DFT results

According to DFT (r2SCAN), WRuGe2 (space group Fm-3m, #225) has a Debye temperature Θ_D from the average sound velocity of 229.0 K. According to DFT (PBEsol), TiSiC2 (space group P-4m2, #115) has a Debye temperature Θ_D from the average sound velocity of 592.7 K. At the DFT (r2SCAN) level, ZrWN (space group P3m1) shows a Debye temperature Θ_D from the average sound velocity of 449.3 K. In the lab, TaB2 (P6/mmm) shows a Debye temperature of 545 K. According to DFT (PBEsol), hexagonal tantalum diboride has a Debye temperature Θ_D from the average sound velocity of 659.8 K. According to DFT (PBEsol), Ti2RuAl (space group P3m1) has a Debye temperature Θ_D from the average sound velocity of 405.1 K. According to DFT (PBEsol), InBN2 (space group P-4m2, #115) has a Debye temperature Θ_D from the average sound velocity of 650.7 K. According to DFT (PBEsol), ScAuC (space group P63mc) has a Debye temperature Θ_D from the average sound velocity of 319.1 K. At the DFT (PBEsol) level, SiGe (space group P-6m2) shows a Debye temperature Θ_D from the average sound velocity of 448.2 K. At the DFT (PBEsol) level, RuMoCSi (space group P3m1, #156) shows a Debye temperature Θ_D from the average sound velocity of 448.1 K. At the DFT (PBEsol) level, CdZn2SSe2 (space group I-4m2, #119) shows a Debye temperature Θ_D from the average sound velocity of 251.2 K. As measured, unstrained InN (wurtzite, P63mc) has a Debye temperature of 660 K (calorimetric, calorimetry). At the DFT (PBEsol) level, wurtzite indium nitride (space group P63mc, #186) (uniaxially strained by +1% along [0001]) shows a Debye temperature Θ_D from the average sound velocity of 374.5 K. According to DFT (r2SCAN), AuAg2In (space group P-3m1, #164) has a Debye temperature Θ_D from the average sound velocity of 142.1 K.